Formula	Symmetry	System	Method	Remark	Result
Rh3GeBi2	Cmc21, no. 36	-	r2SCAN+SOC	-	DOS near EF (about ±0.4 eV) 0.504 states/eV per atom
TiRu3P2	Pmc21, no. 26	-	DFT (PBEsol)	-	atomic volume 13.2 A^3/atom
orthorhombic MnNiGe	-	neutral Mn vacancy defect, 24-atom simulation cell	DFT (PBEsol)	-	DOS near EF (about ±0.4 eV) 0.557 states/eV per atom; spin polarization near the Fermi level -34.58 %; net μ_spin per cell 19.34 μB; maximum atom-resolved spin moment 2.941 μB
Ra2PdO3	Immm, no. 71	-	DFT (PBEsol)	-	DOS near EF (about ±0.2 eV) 0.185 states/eV per atom
TaNb2Mo5	I4/mmm	(100) surface, 9.0 Å film	DFT (r2SCAN)	-	surface energy 2.84 J/m2
Ti2NbAl3	P-3m1, no. 164	W replacing Nb, 1 out of 6	DFT-LDA	doubtful: it includes the strain energy of another functional's geometry	energy of substitution 0.19 eV
HfZr12Al3	P4/mmm, no. 123	neutral Zr vacancy defect (site 2 of 5), 32-atom simulation cell	hybrid DFT (HSE06)	-	DOS near EF (about ±0.4 eV) 0.791 states/eV per atom
(0 0 1) palladium phosphide sulfide surface	P213, no. 198	11.6 Å thick layer	hybrid DFT (HSE06)	-	electron affinity χ 5.20 eV